Calculated properties

When an O atom (bonded to 1 In, 1 Ga and 1 Zn; 3.82 Å from the defect) at an O vacancy holding one H (charge -1; as H on metal; the missing O was bonded to 3 In and 1 Zn; nearest metals In at 2.1 Å, In at 2.1 Å, In at 2.4 Å, Zn at 2.4 Å and Zn at 3.0 Å) in amorphous InGaZnO4 is calculated with r2SCAN (remark: such values missed their lab check; a learned potential made the glass; it may ionize in a larger cell; metals trap two of the electrons, and in HSE06 such forms are almost never as stable as charge +1), the ¹⁷O quadrupole coupling constant (C_Q) is -3.58 MHz and the quadrupolar asymmetry is 0.10.

When the C–C complex (C_B–C_B) in c-BN (charge 0, atom: C with 3 N at 1.47 Å and 1 C at 1.53 Å, part of the defect) is calculated with r²SCAN ΔSCF (remark: such values missed their lab check), the C 1s BE shift referenced to the carbon-on-nitrogen defect with charge -1 is 7.71 eV, the initial-state contribution to the C 1s core-level shift relative to substitutional C on the N site in charge state -1 is 8.13 eV and the final-state contribution to the C 1s core-level shift relative to C on the N site in charge state -1 is -0.42 eV.

We ran LAK on r²SCAN geometries on an In atom (bonded to 6 O at 2.05 to 2.32 Å) in amorphous In-Ga-Zn oxide (In:Ga:Zn = 1:3:2) (defect-free, quenched sample 6) (remark: such values missed their lab check, which had only other elements; a learned potential made the glass) and found that its ¹¹⁵In NQCC (C_Q) is 208 MHz.

We ran r²SCAN on HSE06 geometries on the Mg–Sn complex (Mg_C–Sn_C) in diamond (C) (charge +1, spin 1/2, about Cs symmetry, nucleus: C with 4 C at 1.52 to 1.55 Å, 4.76 Å from the atom with the most spin, mean of 2 alike) and found that its atomic spin population (Voronoi partitioning) is 0.013 electrons.

When an In atom (bonded to 4 O; to 5 O without the defect; 2.56 Å from the defect) at an O vacancy (charge +2; the missing O was bonded to 3 In and 1 Zn; nearest metals In at 2.0 Å, Zn at 2.4 Å, In at 2.5 Å, In at 2.6 Å and Zn at 3.2 Å) in amorphous In-Zn oxide (In:Zn = 2:1) is calculated with HSE06 on r²SCAN geometries (remark: such values missed their lab check, which had only other elements; a learned potential made the glass), the ¹¹⁵In NQCC (C_Q) is 260 MHz.

When a Ga atom (bonded to 5 O; 3.81 Å from the defect) at an O vacancy holding one H (charge -1; as H on metal; the missing O was bonded to 3 Ga; nearest metals Ga at 1.4 Å, Ga at 1.9 Å, Ga at 2.0 Å, Ga at 3.2 Å and Ga at 3.5 Å) in amorphous InGaO_x (In/Ga = 1/5) is calculated with r2SCAN (remark: such values missed their lab check; a learned potential made the glass; metals trap two of the electrons, and in HSE06 such forms are almost never as stable as charge +1), the ⁷¹Ga C_Q is 18.4 MHz and the quadrupolar asymmetry is 0.70.

We ran r²SCAN+rVV10 on the reaction N-H* + Si3H8 → N-SiH2(SiH3)* + SiH4 (first ligand exchange) on β-Si3N4(0001) with 6.0 NH2 and 6.0 NH per nm² (1.50 nm² cell) and found that its post-step minus pre-step surface dipole moment per cell (outward positive, any released gas excluded) is -0.32 e Å.

We ran binary-encounter-Bethe (BEB) theory on G0W0 levels//ωB97X-D3(BJ) on gaseous SiPhCl3 (name: trichloro(phenyl)silane) (remark: not checked against measurements) and found that its total electron-impact ionization cross section at 70 eV is 26.3 Å², its total electron-impact ionization cross section at 100 eV is 25.3 Å², its total electron-impact ionization cross section at 200 eV is 19.6 Å², its total electron-impact ionization cross section at 500 eV is 11.3 Å² and its total electron-impact ionization cross section at 1000 eV is 6.80 Å².